Relaxed structures from a DFT study of Si on In's site at the In core of the perfect 60° dislocation in InP (F-43m)

They can include metastable forms and reference structures, such as a clean host or a free molecule. Learned potentials proposed many of the starting structures, and made any amorphous part.

The defect in the dipole's cell (In287P288Si, charge -1), relaxed in r2SCAN:
576
Lattice="19.6787 -20.5315 -0.9592 23.5939 20.5315 0.4259 0 0 16.707" pbc="T T T"
P 23.917 -3.844 -0.07
In 19.046 -2.971 -0.069
In 26.326 -2.982 -0.063
P 16.706 -3.881 0.042
P 21.708 -7.248 0.125
P 29.044 -7.226 0.131
In 24.112 -6.402 0.088
P 31.425 -3.67 0.062
P 21.54 -17.531 0.221
In 23.993 -16.664 0.211
P 24.146 -14.097 0.23
In 26.589 -13.267 0.231
P 26.633 -10.685 0.191
In 21.788 -9.805 0.205
In 29.065 -9.825 0.212
In 16.902 -6.42 0.212
In 31.46 -6.284 0.174
P 11.419 -0.635 0.241
In 16.908 -16.604 0.303
In 19.378 -13.21 0.277
P 19.39 -10.661 0.27
P 16.985 -14.067 0.357
In 14.619 -9.857 0.408
P 14.547 -7.326 0.417
P 12.242 -10.732 0.544
In 12.059 -3.089 0.459
In 33.926 -2.898 0.472
P 42.185 -0.467 0.569
In 9.825 -6.626 0.651
P 7.414 -7.355 0.776
P 9.801 -4.136 0.809
P 38.118 3.101 0.812
In 5.355 -2.945 0.941
In 33.472 3.939 0.925
In 35.855 7.281 0.899
P 33.611 -0.336 1.003
In 37.416 0.669 0.994
P 33.467 6.462 1.024
P 6.038 -0.457 1.149
In 1.35 0.469 1.1
In 31.025 10.656 1.113
In 8.571 0.38 1.168
P 9.22 2.894 1.198
P 31.157 3.011 1.173
In 28.665 7.343 1.181
P 14.208 9.833 1.249
P 28.621 9.868 1.214
In 11.8 3.609 1.28
P 11.779 6.257 1.254
P 26.317 6.407 1.306
In 14.192 7.217 1.315
P 21.485 9.821 1.341
In 16.643 10.684 1.314
In 23.887 10.693 1.312
P 16.726 13.268 1.306
In 26.345 14.146 1.309
P 16.86 2.962 1.44
In 26.477 3.854 1.381
P 19.116 6.401 1.377
In 21.524 7.257 1.369
P 23.948 13.252 1.354
In 19.174 14.104 1.364
P 19.412 16.663 1.423
P 26.539 16.697 1.407
In 21.87 17.551 1.447
P 14.92 -0.554 1.471
P 24.117 2.963 1.468
In 19.268 3.833 1.468
In 17.261 0.409 1.628
P 22.149 -0.459 1.707
P 29.344 -0.423 1.673
In 24.517 0.425 1.689
P 20.272 -3.847 2.04
In 22.654 -2.984 1.996
P 27.629 -3.822 2.064
In 15.496 -3.004 2.113
In 30.048 -2.882 2.094
P 25.357 -7.252 2.19
In 20.482 -6.397 2.208
In 27.776 -6.388 2.208
In 20.405 -16.65 2.327
In 22.959 -13.231 2.323
P 22.994 -10.667 2.295
P 30.281 -10.721 2.314
In 25.413 -9.821 2.275
P 18.104 -7.273 2.302
P 32.726 -7.151 2.287
In 31.565 0.664 2.267
P 17.999 -17.548 2.375
P 20.546 -14.092 2.358
In 18.187 -9.82 2.364
In 35.2 -6.356 2.414
P 35.407 -3.773 2.41
Si 35.108 0.683 2.393
In 15.808 -13.235 2.458
P 15.805 -10.695 2.488
In 13.358 -6.485 2.518
P 13.219 -3.963 2.527
In 11.049 -9.922 2.648
In 37.951 -2.969 2.554
P 11.014 -7.413 2.721
P 38.791 -0.52 2.749
In 41.168 0.445 2.691
In 6.288 -6.46 2.883
In 8.77 -3.183 2.926
P 34.622 2.887 2.93
In 36.948 3.946 2.887
P 6.37 -3.921 3.012
P 37.006 6.463 2.99
In 32.262 7.327 3.101
P 2.451 -0.424 3.204
In 4.923 0.456 3.237
In 29.975 4.026 3.195
P 29.865 6.541 3.247
P 32.229 9.846 3.182
P 9.519 -0.738 3.288
P 5.494 2.987 3.261
In 8.001 3.794 3.284
P 8.114 6.381 3.285
In 10.577 7.191 3.331
In 27.451 10.714 3.32
In 13.007 10.759 3.324
In 13.555 0.258 3.435
P 13.142 2.843 3.391
P 27.687 2.975 3.45
P 15.455 6.378 3.421
In 25.125 7.274 3.397
P 17.859 9.829 3.413
P 25.069 9.828 3.394
In 20.283 10.678 3.432
P 27.48 13.255 3.385
In 15.557 3.789 3.497
In 22.907 3.841 3.544
P 22.739 6.399 3.46
In 17.876 7.249 3.457
P 20.359 13.245 3.457
In 22.778 14.119 3.452
P 23.006 16.678 3.535
In 25.429 17.594 3.508
P 20.52 2.976 3.575
In 28.072 0.425 3.718
P 18.541 -0.451 3.76
P 25.726 -0.475 3.811
In 20.917 0.431 3.768
P 23.912 -3.85 4.112
In 19.047 -2.968 4.109
In 26.32 -2.985 4.118
P 16.707 -3.878 4.22
P 31.588 -3.524 4.209
P 21.704 -7.256 4.303
P 29.096 -7.174 4.304
In 24.108 -6.407 4.267
In 31.52 -6.175 4.343
P 21.551 -17.53 4.413
In 24.003 -16.658 4.398
P 24.156 -14.089 4.411
In 26.599 -13.251 4.41
P 19.381 -10.681 4.446
P 26.652 -10.664 4.369
In 21.78 -9.815 4.382
In 29.086 -9.787 4.388
In 16.904 -6.415 4.391
P 11.417 -0.635 4.417
In 16.832 -16.67 4.459
P 16.967 -14.119 4.529
In 19.359 -13.236 4.45
In 34.251 -2.776 4.454
P 35.184 -0.293 4.459
In 14.623 -9.848 4.588
P 14.549 -7.318 4.595
In 12.057 -3.088 4.636
P 12.244 -10.71 4.726
In 9.824 -6.626 4.828
P 42.195 -0.461 4.813
In 37.653 0.408 4.808
P 38.041 2.961 4.939
P 7.413 -7.356 4.952
P 9.798 -4.136 4.987
In 5.355 -2.944 5.122
In 31.579 0.712 5.141
In 33.473 3.953 5.082
P 33.473 6.483 5.141
In 35.856 7.309 5.091
P 6.042 -0.457 5.333
In 8.574 0.382 5.348
In 1.361 0.468 5.32
P 31.09 3.22 5.293
In 31.025 10.655 5.287
P 9.223 2.897 5.378
P 11.781 6.26 5.433
In 28.677 7.328 5.361
P 14.21 9.84 5.427
P 28.624 9.858 5.395
In 11.802 3.612 5.458
In 26.481 3.862 5.512
P 26.32 6.413 5.48
In 14.194 7.222 5.493
In 21.525 7.258 5.545
P 21.485 9.822 5.521
In 16.641 10.705 5.493
In 23.888 10.694 5.49
P 16.712 13.295 5.482
P 23.948 13.253 5.534
In 19.166 14.108 5.549
In 26.344 14.15 5.485
P 14.918 -0.553 5.647
P 16.859 2.963 5.617
P 24.123 2.967 5.642
In 19.267 3.834 5.644
P 19.117 6.402 5.555
P 19.393 16.669 5.624
P 26.538 16.701 5.587
In 21.855 17.563 5.629
P 29.383 -0.372 5.83
In 17.259 0.41 5.804
P 22.161 -0.453 5.893
In 24.534 0.429 5.878
P 20.274 -3.845 6.218
P 27.684 -3.789 6.225
In 22.655 -2.98 6.174
In 30.121 -2.826 6.23
In 15.496 -3.003 6.29
In 25.418 -9.811 6.449
P 25.376 -7.238 6.363
In 20.484 -6.396 6.385
In 27.797 -6.361 6.373
P 17.954 -17.56 6.544
In 20.373 -16.656 6.498
P 20.535 -14.097 6.534
In 22.952 -13.23 6.498
P 22.997 -10.664 6.471
P 30.285 -10.71 6.489
In 18.189 -9.822 6.539
P 18.106 -7.275 6.478
P 32.727 -7.13 6.458
In 15.807 -13.241 6.625
In 35.186 -6.308 6.591
P 35.362 -3.708 6.617
P 15.809 -10.701 6.661
In 13.358 -6.483 6.696
P 13.218 -3.962 6.703
In 33.884 0.637 6.7
In 11.047 -9.918 6.831
In 37.898 -2.971 6.753
P 11.013 -7.41 6.899
In 41.044 0.442 6.893
P 38.596 -0.483 6.954
In 36.952 3.893 7.038
In 6.288 -6.461 7.061
In 8.768 -3.182 7.105
P 37.02 6.427 7.147
P 6.368 -3.922 7.193
P 34.578 3.078 7.155
In 32.278 7.306 7.256
P 32.232 9.831 7.349
P 2.467 -0.436 7.407
In 4.932 0.455 7.426
P 5.499 2.987 7.445
In 29.947 4.008 7.39
P 29.878 6.53 7.44
P 9.517 -0.738 7.47
In 8.004 3.798 7.464
P 8.117 6.385 7.463
In 10.579 7.199 7.507
In 27.45 10.721 7.491
In 13.008 10.775 7.495
In 13.554 0.26 7.612
P 13.143 2.845 7.569
P 27.653 3.019 7.628
P 15.457 6.381 7.598
P 22.738 6.405 7.638
In 17.877 7.254 7.633
In 25.124 7.275 7.571
P 17.859 9.835 7.588
P 25.07 9.83 7.573
In 20.284 10.68 7.612
P 20.356 13.246 7.638
P 27.478 13.26 7.562
In 22.776 14.119 7.631
In 15.559 3.792 7.675
In 22.907 3.848 7.714
P 22.998 16.677 7.714
In 25.425 17.586 7.691
P 20.52 2.98 7.751
P 18.537 -0.451 7.934
In 20.909 0.433 7.94
In 28.155 0.517 7.863
P 25.809 -0.444 7.984
P 23.936 -3.834 8.282
In 19.045 -2.968 8.285
In 26.35 -2.966 8.273
In 24.119 -6.395 8.438
P 16.706 -3.879 8.396
P 31.562 -3.55 8.402
P 26.648 -10.667 8.544
P 21.714 -7.25 8.478
P 29.089 -7.18 8.479
In 31.512 -6.196 8.524
P 21.528 -17.534 8.582
In 16.813 -16.68 8.639
In 23.986 -16.661 8.57
P 24.148 -14.092 8.586
In 26.592 -13.254 8.586
In 19.351 -13.239 8.627
P 19.383 -10.682 8.622
In 21.782 -9.811 8.557
In 29.081 -9.791 8.564
In 16.904 -6.417 8.566
P 11.416 -0.633 8.596
P 16.956 -14.125 8.703
In 34.175 -2.837 8.731
In 14.623 -9.852 8.76
P 14.55 -7.322 8.77
In 12.058 -3.086 8.813
P 12.249 -10.726 8.897
P 34.889 -0.34 8.887
In 9.825 -6.624 9.005
P 42.141 -0.462 8.983
In 37.389 0.452 8.987
P 7.418 -7.364 9.125
P 38.007 2.958 9.128
P 9.801 -4.135 9.162
In 35.866 7.286 9.249
In 5.348 -2.949 9.303
In 33.482 4.018 9.262
P 33.459 6.531 9.347
P 6.035 -0.462 9.525
In 8.568 0.381 9.53
In 1.32 0.466 9.488
P 31.113 3.189 9.475
In 28.672 7.353 9.526
In 31.035 10.645 9.458
P 9.222 2.895 9.557
In 11.802 3.613 9.635
P 11.781 6.262 9.608
P 14.208 9.846 9.599
P 28.625 9.875 9.567
In 26.458 3.874 9.71
P 19.117 6.41 9.734
P 26.321 6.422 9.658
In 14.193 7.227 9.668
In 21.526 7.264 9.727
P 21.483 9.83 9.705
In 16.638 10.715 9.663
In 23.888 10.696 9.67
P 16.705 13.306 9.65
P 23.942 13.256 9.717
In 19.161 14.115 9.729
In 26.342 14.142 9.67
P 14.921 -0.552 9.823
P 16.863 2.965 9.794
P 24.111 2.966 9.817
In 19.27 3.84 9.822
P 19.381 16.675 9.809
P 26.531 16.694 9.773
In 21.844 17.554 9.81
P 29.318 -0.418 10.033
In 17.262 0.412 9.981
In 24.532 0.429 10.022
P 22.162 -0.455 10.056
In 22.659 -2.981 10.341
P 20.277 -3.845 10.391
P 27.672 -3.797 10.404
In 30.115 -2.886 10.435
In 31.403 0.864 10.415
P 25.371 -7.241 10.539
In 27.793 -6.372 10.549
In 15.497 -3.002 10.466
P 22.994 -10.666 10.647
In 25.415 -9.814 10.625
P 32.721 -7.147 10.639
In 20.485 -6.396 10.558
P 17.941 -17.568 10.719
In 20.36 -16.66 10.672
P 20.529 -14.101 10.71
In 22.946 -13.233 10.673
P 30.279 -10.718 10.665
In 18.19 -9.821 10.714
P 18.108 -7.274 10.653
In 15.81 -13.238 10.802
P 15.81 -10.698 10.837
In 35.188 -6.355 10.789
P 35.365 -3.777 10.833
In 13.36 -6.483 10.871
P 13.219 -3.962 10.879
In 37.882 -2.965 10.942
In 11.054 -9.922 11.001
P 11.016 -7.413 11.074
P 38.505 -0.454 11.087
In 40.972 0.439 11.054
In 6.294 -6.473 11.236
In 34.048 0.651 11.165
In 36.964 3.911 11.237
In 8.772 -3.185 11.28
P 37.021 6.44 11.328
P 6.375 -3.934 11.364
P 34.578 3.132 11.35
In 32.281 7.331 11.463
P 32.233 9.85 11.538
P 9.525 -0.742 11.643
P 2.414 -0.426 11.589
In 4.897 0.453 11.603
P 5.484 2.983 11.617
In 7.994 3.794 11.638
In 29.924 4.072 11.551
P 8.111 6.38 11.638
P 29.871 6.574 11.611
P 13.145 2.844 11.744
In 10.575 7.192 11.683
P 25.074 9.826 11.75
In 27.459 10.704 11.681
In 13.003 10.762 11.673
P 27.485 13.245 11.74
In 13.557 0.259 11.788
P 27.656 3.012 11.805
In 15.56 3.793 11.85
P 15.456 6.383 11.771
P 22.744 6.4 11.815
In 17.874 7.265 11.809
In 25.13 7.274 11.755
P 17.851 9.85 11.766
In 20.276 10.695 11.793
P 20.341 13.266 11.829
In 22.766 14.127 11.813
P 20.523 2.977 11.928
In 22.909 3.843 11.9
P 22.977 16.687 11.907
In 25.407 17.59 11.87
P 18.543 -0.45 12.109
In 20.919 0.431 12.114
In 28.046 0.488 12.069
P 25.73 -0.474 12.157
P 23.918 -3.847 12.457
In 19.049 -2.968 12.459
In 26.329 -2.988 12.452
In 24.11 -6.406 12.615
P 16.708 -3.878 12.571
P 31.557 -3.57 12.596
In 23.977 -16.665 12.744
P 26.643 -10.673 12.721
In 21.779 -9.815 12.734
In 29.077 -9.802 12.742
P 21.705 -7.256 12.654
P 29.081 -7.19 12.658
In 16.905 -6.416 12.741
In 31.506 -6.22 12.708
P 21.516 -17.54 12.754
In 16.828 -16.675 12.824
P 24.143 -14.096 12.76
In 26.588 -13.26 12.761
In 19.352 -13.238 12.806
P 19.38 -10.682 12.799
P 11.422 -0.636 12.772
P 16.959 -14.121 12.882
In 14.624 -9.85 12.937
P 14.55 -7.32 12.946
In 34.181 -2.902 12.937
In 12.059 -3.09 12.99
P 12.248 -10.722 13.075
In 9.826 -6.629 13.181
P 35.015 -0.446 13.237
P 42.036 -0.429 13.185
In 37.467 0.439 13.236
P 7.417 -7.366 13.309
P 9.802 -4.139 13.339
P 38.028 2.958 13.312
In 35.864 7.292 13.431
In 5.357 -2.951 13.469
In 33.479 4.008 13.479
P 33.46 6.522 13.545
P 31.084 3.231 13.63
P 6.046 -0.464 13.679
In 8.575 0.38 13.698
In 1.252 0.466 13.673
P 9.222 2.894 13.728
In 28.686 7.315 13.744
In 31.032 10.644 13.65
In 11.802 3.61 13.809
P 11.781 6.258 13.782
P 26.324 6.412 13.843
In 14.194 7.221 13.844
P 14.21 9.838 13.776
P 28.63 9.846 13.759
In 23.888 10.69 13.842
In 26.347 14.144 13.835
In 26.48 3.866 13.907
P 19.116 6.403 13.903
In 21.524 7.257 13.897
P 21.485 9.821 13.87
In 16.637 10.717 13.855
P 23.95 13.248 13.882
P 16.696 13.312 13.866
In 19.146 14.147 13.922
P 26.542 16.693 13.933
P 14.921 -0.555 13.999
P 16.86 2.962 13.969
P 24.125 2.965 14
In 19.268 3.835 13.996
P 19.336 16.721 14.027
In 21.812 17.574 14.002
P 22.156 -0.456 14.24
P 29.269 -0.439 14.188
In 17.262 0.409 14.155
In 24.526 0.428 14.228
In 31.391 0.827 14.326
In 22.655 -2.983 14.522
P 20.274 -3.846 14.568
P 27.639 -3.816 14.582
In 15.497 -3.005 14.642
In 30.069 -2.906 14.598
P 25.358 -7.251 14.716
In 20.484 -6.397 14.736
In 27.778 -6.389 14.727
In 20.368 -16.662 14.85
In 22.947 -13.236 14.85
P 22.99 -10.67 14.824
P 30.278 -10.726 14.842
In 25.41 -9.823 14.802
P 18.105 -7.274 14.83
P 32.716 -7.164 14.821
P 17.948 -17.567 14.907
P 20.531 -14.1 14.888
In 18.189 -9.82 14.891
In 15.806 -13.237 14.98
P 15.807 -10.698 15.014
In 13.358 -6.487 15.049
In 35.169 -6.325 15.003
P 13.219 -3.965 15.057
P 35.293 -3.725 15.115
In 11.049 -9.926 15.18
In 37.827 -2.902 15.172
P 11.014 -7.416 15.252
In 40.884 0.451 15.304
In 33.924 0.618 15.335
In 6.289 -6.462 15.412
In 36.985 3.899 15.424
P 6.372 -3.925 15.541
In 8.771 -3.184 15.455
P 38.36 -0.371 15.47
P 34.606 3.059 15.535
P 37.016 6.432 15.504
P 2.454 -0.435 15.716
In 32.28 7.308 15.664
P 32.231 9.83 15.725
P 9.522 -0.74 15.818
In 4.923 0.454 15.756
P 5.49 2.985 15.785
In 7.998 3.792 15.81
In 29.984 3.962 15.828
P 8.111 6.378 15.813
P 29.89 6.49 15.818
In 13.005 10.748 15.849
In 27.449 10.719 15.847
P 13.142 2.842 15.921
P 15.455 6.378 15.95
In 10.575 7.187 15.858
In 25.122 7.271 15.933
P 17.86 9.826 15.937
P 25.07 9.825 15.925
P 27.48 13.257 15.913
In 13.557 0.257 15.965
P 27.671 2.99 15.999
In 15.558 3.788 16.027
P 22.737 6.399 15.989
In 17.877 7.247 15.983
In 20.283 10.678 15.959
P 20.361 13.244 15.979
In 22.781 14.118 15.977
In 25.429 17.583 16.033
P 20.52 2.976 16.103
In 22.907 3.842 16.076
P 23.006 16.674 16.051
P 18.535 -0.454 16.287
P 25.76 -0.465 16.344
In 20.908 0.43 16.293
In 28.103 0.471 16.292
